Compound, Space group, Case, Functional, Remark, Computed band gap [eV], measured
K2TaBr6, "Fm-3m, No. 225", +0.75% biaxial strain parallel to (001), DFT (LDA), -, 0.0, -
Pb3Zn2STe4, "R3m, No. 160", -, hybrid DFT (HSE06), -, 0.8, -
Mn6AlGe, "P-6m2, No. 187", -, r2SCAN+rVV10, not the ground state, 0.0, -
Ag3TeO3F3, "R3, No. 146", using the Ag3SeO3F3 cell parameters, hybrid DFT (HSE06), -, 1.4, -
MgMo2O4, "Imma, No. 74", -, PBEsol+DMFT, -, 0.0, -
Ba3WO6, Fm-3m, at 10 GPa, DD-r2SCANH, -, 4.8, -
WPdSi, Pnma, -, PBEsol+DMFT, -, 0.0, -
MgCoZn4O6, "P3, No. 143", -, DFT-PBEsol, -, 0.0, -
NiCu6Al, "P4/mmm, No. 123", -, hybrid DFT (HSE06), -, 0.0, -
RbNa2Cu3P2, R-3m, -, DD-r2SCANH, -, 1.2, -
TlAsH4, "C2, No. 5", -, hybrid DFT (HSE06), -, 1.0, -
CdAs2, I4122, -0.8% biaxial strain in the (100) plane, hybrid DFT (HSE06), -, 0.9, "unstrained CdAs2 (tetragonal, I4122): band gap 1.0 eV"
MgRh4Al3, "Cmmm, No. 65", -, hybrid DFT (HSE06), -, 0.0, -
Bi2Ga2Te3S3, "Pm, No. 6", using the Bi2In2Te3S3 cell parameters, DFT (LDA), doubtful: the gap is so narrow that the bands may be crossed or inverted, 0.1, -
Lu2CS, R-3m, -, hybrid DFT (HSE06), doubtful, 0.3, -
AuGaP2Se6, "P-31c, No. 163", -, HSE06+D3, -, 1.0, -
Mg4ZnSe5, "R-3m, No. 166", -, DFT (LDA), -, 1.0, -
kyanite (Al2SiO5), -, -0.8% [100] uniaxial strain, PBE0@PBE, -, 8.5, "unstrained Al2SiO5 (kyanite, P-1): band gap 9.4 eV (300 K, normal-incidence specular reflectance)"
epsilon-titanium monoxide, -, +1.5% biaxial strain parallel to (0001), DFT-PBEsol, -, 0.0, -
Ag3Au3Sn2, R3m, -, DFT (LDA), -, 0.0, -
β-yttrium disilicate, "C2/m, No. 12", 3 GPa, vdW-DF-cx, -, 4.9, -
Au2HgSnS2Te2, Fmm2, -, hybrid DFT (HSE06), -, 0.2, -
AlBN2, "R3m, No. 160", -, QSGW, -, 5.4, -
TiNiSi2, "Pmn21, No. 31", -, hybrid DFT (HSE06), -, 0.0, -